the reaction Mo(acac)3(g) + 1/4 Al(CH3)3(g) → Mo(s) + 1/4 Al(acac)(CH3)2(g) + 5/2 CH3CHCHC(CH3)O(g) + 3/2 CO2(g) (acac: acetylacetonate) was studied in RPBE//rev-vdW-DF2 (remark: this method missed its lab check, putting depositions too far uphill), where its reaction energy (electronic) equals 0.54 eV, its reaction free energy ΔG(T = 200 °C, pi = 1 bar for each gas) equals -2.03 eV, its reaction free energy ΔG(T = 300 °C, pi = 1 bar for each gas) equals -2.53 eV and its reaction free energy ΔG(T = 400 °C, pi = 1 bar for each gas) equals -3.03 eV. Within r2SCAN with HSE06 band edges, an I-for-C substitution in β-SiC (at the chemical-potential limit giving the lowest formation energy, Δμ(I) = -1.06 eV, Δμ(C) = -0.59 eV (elemental references)) (remark: not converged with the cell's size; an unsure finite-size correction; not checked against measurements) is found to have an E_form at the VBM (q = +3) of 4.89 eV, an E_form at the VBM (q = +2) of 6.31 eV and a defect formation energy E^f for a mid-gap Fermi level of 8.23 eV. The reaction MoF6 → MoF6* (between the inhibitors) at a full inhibitor layer of butylphosphonic acid (bound by BuPO3H2 → PC4H10O3* + ½ H2; 5.6 per nm²), less one molecule per cell, on clean TiN(100) surface (supercell area of 1.78 nm²) was studied in optB88-vdW//r2SCAN+rVV10 (remark: not checked against measurements; the adsorbed precursor is ionized, so this holds only at about one per cell; the top may be a constrained point on the way into the layer), where its activation barrier relative to the adsorbed state equals 0.34 eV. Within LAK on r2SCAN geometries, an In atom (bonded to 6 O; to 5 O without the defect; 3.92 Å from the defect) at an O vacancy (charge +2; the missing O was bonded to 2 Ga and 1 Zn; nearest metals Ga at 2.1 Å, Zn at 2.2 Å, Ga at 2.6 Å, Zn at 3.0 Å and In at 3.2 Å) in amorphous InGaZnO4 (remark: such values missed their lab check, which had only other elements; a learned potential made the glass) is found to have a C_Q (e²qQ/h) of ¹¹⁵In of 148 MHz. Within PBEsol on r2SCAN+rVV10 geometries, wurtzite AlN(0001) sandwiched between short-circuited Ru(0001) electrodes (6 cation planes thick, hcp Ru strained to fit the film, abrupt single-domain model) (remark: the same calculation in r2SCAN+rVV10 missed its lab check; the film is so thin that its interfaces distort its middle; sensitive to the k-mesh; includes any change in the interface's bonding) is found to have a switching-induced shift of the electron injection barrier (P away from minus toward the electrode) of -0.18 eV. the CoI2/Co(0001) adsorption system was studied in optB88-vdW//rev-vdW-DF2 (remark: the same calculation in rev-vdW-DF2 missed its lab check), where its Ead (negative = bound) equals -4.07 eV and its formation energy E_f with respect to solid cobalt and gaseous HI and H2 equals -3.20 eV. Within LAK on r2SCAN geometries, an In atom (bonded to 5 O; 2.86 Å from the defect) at interstitial H (charge +1; as a hydroxyl; nearest metals Ga at 2.5 Å, In at 2.6 Å, In at 2.6 Å, In at 2.9 Å and In at 2.9 Å) in amorphous In-Ga oxide (In:Ga = 1:2) (remark: such values missed their lab check, which had only other elements; a learned potential made the glass; includes a lasting rearrangement of the glass; the sign means little, as η is near 1) is found to have a C_Q (e²qQ/h) of ¹¹⁵In of -183 MHz. Within PBEsol (partly with r2SCAN force constants) + T-matrix, Bi on Si's site in diamond cubic Si (space group Fd-3m) (charge +1) (remark: not checked against measurements; from a small supercell, whose images affect the defect strongly) is found to have a frequency of resonant phonon scattering of 1.8 THz. Within RPBE//rev-vdW-DF2, the reaction HiPr-amd* → iPr-amd* + H* on Al/Co-terminated CoAl(110) (HiPr-amd: N,N'-diisopropylacetamidine, iPr-amd: N,N'-diisopropylacetamidinate) (remark: not checked against measurements; the program warned about an electronic state) is found to have a ΔE of reaction with adsorbates at infinite separation of -0.42 eV. a 60°-aligned WSe2 (bottom)/MoSe2 (top) heterobilayer with stacking order AbA-CbC (sites labeled bottom to top, uppercase for anions and lowercase for cations, strained to the same lattice parameter) was studied in RPA@PBEsol on r2SCAN+rVV10 geometries (remark: not checked against measurements; sensitive to the layer spacing, which this method didn't relax), where its energy measured from that of the AbA BaB registry equals 21.65 meV per unit cell. a Si vacancy with added 3 H near the interface of SiO2 on Si(001) (model 3) (z = 3.4 Å into Si, with z = 0 at interface 1) was studied in HSE06 hybrid DFT (remark: one site in one model; includes a wider rearrangement of the stack; not checked against measurements), where its binding energy (positive if bound) relative to 3 separate atoms of interstitial H 8.3 Å into the Si (Fermi level at the CBM of Si) equals 5.77 eV. The reaction Ge2H6(g) → GeH3* + GeH3* (dissociative adsorption) at the two atoms of one dimer (bare Si and bare Si) on hydrogen-covered Si(001)-(2×1) surface, apart from the reaction site, with one gallium atom directly underneath that site (surface supercell of 2.36 nm²) was studied in transition-state theory on rev-vdW-DF2//r2SCAN+rVV10 (remark: r2SCAN+rVV10 missed its lab check on barriers), where its decadic logarithm of the rate per available site in 1/s, from the gas phase over the barrier, at 1 Torr and 400 °C equals 1.7, its decadic logarithm of the rate per available site in 1/s, from the gas phase over the barrier, at 1 Torr and 600 °C equals 1.8, its decadic logarithm of the rate per available site in 1/s, from the gas phase over the barrier, at 1 Torr and 800 °C equals 1.9, its decadic logarithm of the rate per available site in 1/s, from the gas phase over the barrier, at 1 Torr and 1000 °C equals 2.1, its log10 of the rate coefficient in s⁻¹ for crossing the barrier out of the adsorbed state at 400 °C equals 9.9 and its log10 of the rate coefficient in s⁻¹ for crossing the barrier out of the adsorbed state at 600 °C equals 10.6. Within r2SCAN+rVV10, polar orthorhombic Hf0.5Zr0.5O2 doped with 6.25% Y (cation-site basis) with both compensating (1.56%) and uncompensated (3.12%) vacancies on the O sites (stress-free, Hf15Zr15Y2O61 SQS supercell, one configuration) is found to have a cell volume normalized per cation site of 33.74 Å³ and a mean polar shift of the anions from ideal fluorite positions of 0.276 Å. The reaction N-H* + Ru(acac)3 → N-Ru(acac)2* + Hacac (Ru(acac)3 = tris(acetylacetonato)ruthenium) at a full inhibitor layer of acetic acid (bound by AcOH + NH2* → C2H3O2* + NH3; 4.3 per nm²) on amorphous Si3N4 with 4.3 NH2 and 4.3 NH per nm² (1.16 nm² cell) was studied in optB88-vdW//r2SCAN+rVV10 (remark: not checked against measurements; crowded by its periodic images; from a constrained structure, not a true saddle; its edge-sharing tetrahedra may be unusually reactive; one patch of a glass that a learned potential made; the slab has a lower form), where its activation barrier relative to the adsorbed state equals 3.86 eV. An O atom (bonded to 1 In, 1 Ga and 1 Zn; 2.57 Å from the defect) at interstitial H (charge -1; as H on metal; nearest metals Ga at 1.7 Å, Zn at 2.0 Å, Zn at 2.4 Å, Zn at 2.8 Å and Zn at 3.2 Å) in amorphous In-Ga-Zn-O (In:Ga:Zn = 2:1:3) was studied in LAK on r2SCAN geometries (remark: such values missed their lab check; a learned potential made the glass; usually not the lowest form at this charge), where its ¹⁷O quadrupolar coupling constant C_Q equals 3.54 MHz. gaseous PhNMe2⁺ (doublet, cation of: N,N-dimethylaniline) was studied in ωB97X-D3(BJ), where its zero point energy (ZPE) equals 4.768 eV. Within CCSD(T) with measured sublimation enthalpies, the reaction Ir(cod)Cp(g) + 13 HCOOH(g) → Ir(s) + 26 CO(g) + 43/2 H2(g) (cod: 1,5-cyclooctadiene) is found to have a ΔHr at 298 K of 18.53 eV. Within r2SCAN + Boltzmann transport with a constant mean free path, CuNbTe2 (space group #11) (r2SCAN-optimized geometry with lattice parameters b < a < c) (remark: not checked against measurements) is found to have a transverse ordinary magnetoresistance Δρ/ρ0 (three-axis mean, B × mean free path = 100 T·nm) of 2.0 %, a transverse ordinary magnetoresistance Δρ/ρ0 (three-axis mean, B × mean free path = 1000 T·nm) of 55 %, a longitudinal orbital MR (three-axis average, field × mean free path = 100 T nm) of 0.98 % and a longitudinal orbital MR (three-axis average, field × mean free path = 1000 T nm) of 23 %. Within scalar-relativistic r2SCAN, an isolated N⁰–Si⁰ atom pair (lowest-energy electronic state found) (remark: the basis may hold a barely bound electron too tightly) is found to have an E_HOMO at R = 0.15 Å of -0.66 eV. Within rev-vdW-DF2, the reaction TaCl5* + Al* → TaCl4* + AlCl* on Al-terminated Al3Ta(110) (remark: a lower path, on which other bonds change too, may exist) is found to have a tantalum-chlorine distance in the activated complex (bond being broken) of 3.15 Å, a Cl···Al distance in the TS geometry (bond making) of 2.68 Å, an imaginary frequency of the transition state (magnitude, rigid slab) of 81 1/cm, a net Bader charge of the adsorbate at the transition state of -2.07 e and a zero-point energy contribution to the forward activation barrier of -0.02 eV. Within detailed balance with unit sticking on rev-vdW-DF2, SiFI3 surface species on a TaSi2(10-12) slab with silicon termination (remark: this method missed its lab check on binding energies) is found to have a desorption rate constant at 200 °C, log10(k/s⁻¹) of 11.0, a desorption rate constant at 300 °C, log10(k/s⁻¹) of 12.0 and a desorption rate constant at 400 °C, log10(k/s⁻¹) of 12.7. Within transition-state theory on r2SCAN-D4//PBE0-D3(BJ), the gas-phase reaction WCl4 + SiH4 → WHCl3 + SiH3Cl (remark: not checked against measurements; oxidative addition wasn't searched) is found to have a log10 k_eff (s⁻¹) per molecule at 100 Pa co-reactant pressure and 200 °C of -4.6, a log10 k_eff (s⁻¹) per molecule at 100 Pa co-reactant pressure and 300 °C of -3.2 and a log10 k_eff (s⁻¹) per molecule at 100 Pa co-reactant pressure and 400 °C of -2.2. D513 Ni2Al3(11-20) with one adsorbed H atom per cell (slab supercell with a 135 Å² surface area per side) was studied in LAK + Boltzmann transport (remark: the same calculation in r2SCAN missed its lab check on pure metals), where its surface diffuseness 1 − p (0 = fully specular) equals 0.138, its direction-averaged (ρ − ρ_bulk)·d per surface of a thick film equals 4.35 μΩ cm nm, its Δρ·d per surface, thick-film limit, I ∥ [0001] equals 5.02 μΩ cm nm, its Δρ·d per surface, thick-film limit, I ∥ [1-100] equals 3.69 μΩ cm nm, its diffuse scattering cross-section per defect, σ_diff equals 9.3 Å² and its defect-induced increase in the resistivity-thickness product, scaled to a defect density of 1 nm⁻² equals 2.94 μΩ cm nm. Within B3LYP-D4/C-PCM, the first transition state in the aqueous cleavage of the Si-N bond of Si(NH2)3-NHSiH3 (a cluster model of silicon nitride) by water (helped by H3PO4) (3 further explicit waters, etchant at 1 mol/L, associative path; at this point: Si-O forms) is found to have a distance between the central Si and the leaving N of 1.707 Å, an unsigned wavenumber of the imaginary mode of 107 1/cm, a bond-forming Si–O distance of 2.433 Å and a bond angle between the attacking and departing groups of 83 degrees.